Computed values

## step HCl* → Cl* + H* on the Si-terminated NiSi<sub>2</sub>(111) surface with a Si precoverage of 10.4 nm⁻², surface cell area 1.15 nm²
harmonic transition-state theory on rev-vdW-DF2 results
remark: this method missed its lab check on clean surfaces' barriers
log10(k<sub>f</sub>/s⁻¹) at 200 °C: 12.4
log10(k<sub>f</sub>/s⁻¹) at 300 °C: 12.4
log10(k<sub>f</sub>/s⁻¹) at 400 °C: 12.4
log10 k<sub>b</sub> (s⁻¹ per site, unit coverages) at 300 °C: -0.8
base-10 logarithm of the reactive sticking coefficient at 300 °C: 0.0

## reaction of Al(CH<sub>3</sub>CH(CH<sub>2</sub>)CH<sub>3</sub>)3Br* with TaBr<sub>4</sub>* to form Al(CH<sub>3</sub>CH(CH<sub>2</sub>)CH<sub>3</sub>)2Br* and Ta(CH<sub>3</sub>CH(CH<sub>2</sub>)CH<sub>3</sub>)Br<sub>4</sub>* on aluminum-terminated Al<sub>3</sub>Ta(110)
harmonic transition-state theory on optB88-vdW//rev-vdW-DF2 results
remark: the same calculation in rev-vdW-DF2 missed its lab check on barriers; a much lower path may exist
200 °C forward rate constant per site at unit coverages, log10(k/s⁻¹): -6.9
300 °C forward rate constant per site at unit coverages, log10(k/s⁻¹): -3.6
400 °C forward rate constant per site at unit coverages, log10(k/s⁻¹): -1.3
log10 k<sub>b</sub> (s⁻¹ per site, unit coverages) at 300 °C: 4.7

## reaction Ni(acac)2* → Ni(acac)* + acac* on Al/Ni-terminated NiAl(110) precovered with 11.0 H per nm², 1.64 nm² cell, acac: acetylacetonate
harmonic transition-state theory on optB88-vdW//rev-vdW-DF2 results
remark: the same calculation in rev-vdW-DF2 missed its lab check on clean surfaces' barriers; the saddle has no imaginary mode on a rigid slab; DFT didn't follow the whole path; the saddle is mainly another motion than the bond's breaking; may be too fast, as any rise to the separated fragments isn't counted
log10(k<sub>f</sub>/s⁻¹) at 200 °C: 9.5
log10(k<sub>f</sub>/s⁻¹) at 300 °C: 10.2
log10(k<sub>f</sub>/s⁻¹) at 400 °C: 10.6
base-10 logarithm of the reaction probability per incident gas molecule at 300 °C, if not blocked by the layer: 0.0

## the reaction Sc(Me-amd)3* + H* → Sc(Me-amd)2* + HMe-amd* on Sc/Si-terminated ScSi(010) (axes c < a < b), HMe-amd: N,N'-dimethylacetamidine, Me-amd: N,N'-dimethylacetamidinate
harmonic transition-state theory on optB88-vdW//rev-vdW-DF2 results
remark: the same calculation in rev-vdW-DF2 missed its lab check on barriers; the saddle is only one stage's, and another may be higher; DFT didn't follow the whole path
200 °C forward rate constant per site at unit coverages, log10(k/s⁻¹): -4.4
300 °C forward rate constant per site at unit coverages, log10(k/s⁻¹): -1.3
400 °C forward rate constant per site at unit coverages, log10(k/s⁻¹): 0.8
log10 k<sub>b</sub> (s⁻¹ per site, unit coverages) at 300 °C: 4.2

## HCOOH* → HCOO* + H* on acac-precovered Mo(321) (1.8 acac/nm²), 1.67 nm² cell, acac: acetylacetonate
harmonic transition-state theory on r2SCAN+rVV10//rev-vdW-DF2 results
remark: the same calculation in rev-vdW-DF2 missed its lab check on clean surfaces' barriers; the layer has a lower arrangement that the search missed
log10(k<sub>f</sub>/s⁻¹) at 200 °C: 9.3
log10(k<sub>f</sub>/s⁻¹) at 300 °C: 9.9
log10(k<sub>f</sub>/s⁻¹) at 400 °C: 10.4
log10 k<sub>b</sub> (s⁻¹ per site, unit coverages) at 300 °C: -6.2

## *RuH<sub>2</sub>(PF<sub>3</sub>)<sub>4</sub> → *RuH(PF<sub>3</sub>)<sub>4</sub> + *H on CO*-precovered Ru(0001), 5.7 CO* nm⁻², surface cell area 1.59 nm²
harmonic transition-state theory on r2SCAN+rVV10//rev-vdW-DF2 results
remark: the same calculation in rev-vdW-DF2 missed its lab check on clean surfaces' barriers; it may split as it lands; may be too fast, as any rise to the separated fragments isn't counted
log10(k<sub>f</sub>/s⁻¹) at 200 °C: 12.0
log10(k<sub>f</sub>/s⁻¹) at 300 °C: 12.2
log10(k<sub>f</sub>/s⁻¹) at 400 °C: 12.3

## the reaction OC(O)CC(O)O* → CC(O)O* + CO2* on Pt(111)
harmonic transition-state theory on RPBE//rev-vdW-DF2 results
log10(k<sub>f</sub>/s⁻¹) at 200 °C: 6.4
log10(k<sub>f</sub>/s⁻¹) at 300 °C: 7.7
log10(k<sub>f</sub>/s⁻¹) at 400 °C: 8.6
log10 k<sub>b</sub> (s⁻¹ per site, unit coverages) at 300 °C: -7.1

## reaction Ti(N(CH3)2)3(Cp)* → Ti(N(CH3)2)3* + (Cp)* on Si-terminated C54-TiSi2(111) precovered with 8.8 Cl per nm², surface cell area 1.82 nm²
harmonic transition-state theory on RPBE//rev-vdW-DF2 results
remark: the surface itself rearranges; the layer rearranges into a lower form than its reference; an adsorbed state may be short-lived; counts from the reactant's rearranged layer; may include a further rebuilding of the surface; a lower path may have been missed; may be too fast, as any rise to the separated fragments isn't counted; the reactant is unbound in this method, so this means little
log10(k<sub>f</sub>/s⁻¹) at 200 °C: -6.9
log10(k<sub>f</sub>/s⁻¹) at 300 °C: -3.3
log10(k<sub>f</sub>/s⁻¹) at 400 °C: -0.8

## formation of RhCl2* and Cl* from RhCl3* on the Al/Rh-terminated RhAl(110) slab with C2H5 preadsorbed at a surface density of 4.9 nm⁻², supercell area of 1.01 nm²
harmonic transition-state theory on r2SCAN+rVV10//rev-vdW-DF2 results
remark: the same calculation in rev-vdW-DF2 missed its lab check on clean surfaces' barriers; the layer rearranges into a higher form than its reference, and a lower one may exist; may be too fast, as any rise to the separated fragments isn't counted; further bonds break past the saddle
log10(k<sub>f</sub>/s⁻¹) at 200 °C: 12.2
log10(k<sub>f</sub>/s⁻¹) at 300 °C: 12.5
log10(k<sub>f</sub>/s⁻¹) at 400 °C: 12.6
base-10 logarithm of the reaction probability per incident gas molecule at 300 °C, if not blocked by the layer: 0.0

## reaction Rh(CH2CHCHCH2)(Cp)* + O* → Rh(CH2CHCHCH2)* + cyclo[CH(O)CHCHCHCH]* on Rh(111) precovered with 10.2 O per nm², surface cell area 1.57 nm²
harmonic transition-state theory on r2SCAN+rVV10//rev-vdW-DF2 results
remark: the same calculation in rev-vdW-DF2 missed its lab check on clean surfaces' barriers; an adsorbate's ring lies on the surface, and has nearly left its metal; the barrier may be too high, as the path starts above the reactants' lowest state; the barrier may be too low, as DFT didn't follow the whole path; DFT didn't follow the whole path; the slab's lower magnetic state isn't used; may be too fast, as any rise to the separated fragments isn't counted
200 °C forward rate constant per site at unit coverages, log10(k/s⁻¹): -6.1
300 °C forward rate constant per site at unit coverages, log10(k/s⁻¹): -2.7
400 °C forward rate constant per site at unit coverages, log10(k/s⁻¹): -0.3

## SiH<sub>3</sub>CH<sub>3</sub>(ads) → SiH<sub>2</sub>CH<sub>3</sub>(ads) + H(ads) on TaSi<sub>2</sub>(10-12) (Si termination, Br precoverage 7.9 nm⁻²), surface cell area 1.53 nm²
harmonic transition-state theory on RPBE//rev-vdW-DF2 results
remark: the surface itself rearranges; an adsorbed state may be short-lived; the layer has a lower arrangement that the search missed; the layer rearranges into a higher form than its reference, and a lower one may exist; may include a further rebuilding of the surface; only an estimate, as no saddle converged; the reactant is unbound in this method, so this means little
log10(k<sub>f</sub>/s⁻¹) at 200 °C: -9.0
log10(k<sub>f</sub>/s⁻¹) at 300 °C: -5.5
log10(k<sub>f</sub>/s⁻¹) at 400 °C: -3.0

## reaction NiCp(NO)* → Ni(NO)* + (Cp)* on Al-terminated Ni2Al3(10-11)
harmonic transition-state theory on RPBE//rev-vdW-DF2 results
remark: it probably has a faster way to split; no saddle, and the path may rise further
log10(k<sub>f</sub>/s⁻¹) at 200 °C: 9.8
log10(k<sub>f</sub>/s⁻¹) at 300 °C: 10.4
log10(k<sub>f</sub>/s⁻¹) at 400 °C: 10.8
base-10 logarithm of the reactive sticking coefficient at 300 °C: 0.0

## reaction Ru(Me-amd)* → Ru* + Me-amd* on Al/Ru-terminated RuAl(110), Me-amd: N,N'-dimethylacetamidinate
harmonic transition-state theory on optB88-vdW//rev-vdW-DF2 results
remark: the same calculation in rev-vdW-DF2 missed its lab check on barriers
log10(k<sub>f</sub>/s⁻¹) at 200 °C: 4.5
log10(k<sub>f</sub>/s⁻¹) at 300 °C: 5.6
log10(k<sub>f</sub>/s⁻¹) at 400 °C: 6.5
log10 k<sub>b</sub> (s⁻¹ per site, unit coverages) at 300 °C: 8.2

## reaction Si2H6* → 2 SiH3* on Ni/Si-terminated NiSi(010) (axes b < a < c)
harmonic transition-state theory on optB88-vdW//rev-vdW-DF2 results
remark: the same calculation in rev-vdW-DF2 missed its lab check on barriers; an adsorbate has partly split
log10(k<sub>f</sub>/s⁻¹) at 200 °C: 8.6
log10(k<sub>f</sub>/s⁻¹) at 300 °C: 9.3
log10(k<sub>f</sub>/s⁻¹) at 400 °C: 9.9

## the reaction IrCl(CO)3* → IrCl(CO)2* + CO* on Al/Ir-terminated IrAl(110) precovered with 15.6 Ir per nm², 1.02 nm² cell
harmonic transition-state theory on r2SCAN+rVV10//rev-vdW-DF2 results
remark: the same calculation in rev-vdW-DF2 missed its lab check on clean surfaces' barriers; it may split as it lands; the barrier may be far too high, as the path may not begin at the reactant's lowest pose; may be too fast, as any rise to the separated fragments isn't counted
log10(k<sub>f</sub>/s⁻¹) at 200 °C: 4.9
log10(k<sub>f</sub>/s⁻¹) at 300 °C: 6.3
log10(k<sub>f</sub>/s⁻¹) at 400 °C: 7.3

## elementary step HCHO* + * → HCO* + H* on Ir(100)
harmonic transition-state theory on RPBE//rev-vdW-DF2 results
log10(k<sub>f</sub>/s⁻¹) at 200 °C: 13.0
log10(k<sub>f</sub>/s⁻¹) at 300 °C: 13.1
log10(k<sub>f</sub>/s⁻¹) at 400 °C: 13.1
log10 k<sub>b</sub> (s⁻¹ per site, unit coverages) at 300 °C: 6.1
base-10 logarithm of the reactive sticking coefficient at 300 °C: -0.1

## dissociation of adsorbed SiCl<sub>2</sub>I into SiCl<sub>2</sub>* and I* on Si-terminated Mo<sub>5</sub>Si<sub>3</sub>(110)
harmonic transition-state theory on rev-vdW-DF2 results
remark: this method missed its lab check on barriers; the saddle is mainly another motion than the bond's breaking
log10(k<sub>f</sub>/s⁻¹) at 200 °C: 10.9
log10(k<sub>f</sub>/s⁻¹) at 300 °C: 11.2
log10(k<sub>f</sub>/s⁻¹) at 400 °C: 11.4
log10 k<sub>b</sub> (s⁻¹ per site, unit coverages) at 300 °C: 0.8

## reaction H<sub>2</sub>* → 2 H* on Si-terminated Mo<sub>3</sub>Si(110) precovered with 8.9 Cl per nm², surface cell area 1.35 nm²
harmonic transition-state theory on r2SCAN+rVV10//rev-vdW-DF2 results
remark: the same calculation in rev-vdW-DF2 missed its lab check on clean surfaces' barriers; the saddle has no imaginary mode on a rigid slab; the saddle is mainly another motion than the bond's breaking
log10(k<sub>f</sub>/s⁻¹) at 200 °C: 4.7
log10(k<sub>f</sub>/s⁻¹) at 300 °C: 5.5
log10(k<sub>f</sub>/s⁻¹) at 400 °C: 6.0
log10 k<sub>b</sub> (s⁻¹ per site, unit coverages) at 300 °C: 2.5
base-10 logarithm of the reaction probability per incident gas molecule at 300 °C, if not blocked by the layer: -6.0

## cleavage of AlH<sub>2</sub>I* into AlH<sub>2</sub>* + I* on a D0₂₃ ZrAl<sub>3</sub>(110) slab terminated by Al
harmonic transition-state theory on optB88-vdW//rev-vdW-DF2 results
remark: the same calculation in rev-vdW-DF2 missed its lab check on barriers
log10(k<sub>f</sub>/s⁻¹) at 200 °C: 11.3
log10(k<sub>f</sub>/s⁻¹) at 300 °C: 11.6
log10(k<sub>f</sub>/s⁻¹) at 400 °C: 11.8
log10 k<sub>b</sub> (s⁻¹ per site, unit coverages) at 300 °C: 11.3
base-10 logarithm of the reactive sticking coefficient at 300 °C: 0.0

## bond scission in CH<sub>3</sub>NH* yielding CH<sub>2</sub>NH* + H* on Si-terminated HfSi(210) (axes chosen so that b < c < a)
harmonic transition-state theory on RPBE//rev-vdW-DF2 results
log10(k<sub>f</sub>/s⁻¹) at 200 °C: 3.8
log10(k<sub>f</sub>/s⁻¹) at 300 °C: 5.4
log10(k<sub>f</sub>/s⁻¹) at 400 °C: 6.5
log10 k<sub>b</sub> (s⁻¹ per site, unit coverages) at 300 °C: 8.5

## reaction Al(C2H5)2(hfac)* → Al(C2H5)2* + hfac* on Al/Cu-terminated θ-CuAl2(101), hfac: hexafluoroacetylacetonate
harmonic transition-state theory on RPBE//rev-vdW-DF2 results
remark: the path may rise further; only an estimate, as no saddle converged; the reactant is unbound in this method, so this means little
log10(k<sub>f</sub>/s⁻¹) at 200 °C: 2.1
log10(k<sub>f</sub>/s⁻¹) at 300 °C: 4.0
log10(k<sub>f</sub>/s⁻¹) at 400 °C: 5.4

## reaction Si2H6* → 2 SiH3* on Si-terminated CoSi2(111) precovered with 1.3 iPr-amd per nm², 1.49 nm² cell, iPr-amd: N,N'-diisopropylacetamidinate
harmonic transition-state theory on optB88-vdW//rev-vdW-DF2 results
remark: the same calculation in rev-vdW-DF2 missed its lab check on clean surfaces' barriers
log10(k<sub>f</sub>/s⁻¹) at 200 °C: -1.6
log10(k<sub>f</sub>/s⁻¹) at 300 °C: 0.6
log10(k<sub>f</sub>/s⁻¹) at 400 °C: 2.1
log10 k<sub>b</sub> (s⁻¹ per site, unit coverages) at 300 °C: -5.8
base-10 logarithm of the reaction probability per incident gas molecule at 300 °C, if not blocked by the layer: -10.9

## SiH<sub>3</sub>N(CH<sub>3</sub>)<sub>2</sub>* dissociation into SiH<sub>2</sub>N(CH<sub>3</sub>)<sub>2</sub>* and H* on the Si-terminated (112) surface of tetragonal MoSi<sub>2</sub> with 19.4 preadsorbed Mo atoms per nm², surface cell area 1.24 nm²
harmonic transition-state theory on optB88-vdW//rev-vdW-DF2 results
remark: the same calculation in rev-vdW-DF2 missed its lab check on clean surfaces' barriers; the surface itself rearranges; the layer rearranges into a lower form than its reference; an adsorbed state may be short-lived; it may split as it lands; the barrier may be far too high, as the top wasn't joined to the reactant; no saddle, as the path falls straight to the products; may be too fast, as any rise to the separated fragments isn't counted; further bonds break past the saddle
log10(k<sub>f</sub>/s⁻¹) at 200 °C: 8.0
log10(k<sub>f</sub>/s⁻¹) at 300 °C: 8.9
log10(k<sub>f</sub>/s⁻¹) at 400 °C: 9.6

## the reaction IrF6* → IrF5* + F* on Si-terminated IrSi(011) (axes b < a < c) precovered with 7.6 Cl per nm², 1.57 nm² cell
harmonic transition-state theory on rev-vdW-DF2 results
remark: this method missed its lab check on clean surfaces' barriers; the barrier may be too high, as the path starts above the reactants' lowest state; the layer rearranges into a higher form than its reference, and a lower one may exist; the saddle is mainly another motion than the bond's breaking; may be too fast, as any rise to the separated fragments isn't counted
log10(k<sub>f</sub>/s⁻¹) at 200 °C: 9.4
log10(k<sub>f</sub>/s⁻¹) at 300 °C: 9.9
log10(k<sub>f</sub>/s⁻¹) at 400 °C: 10.3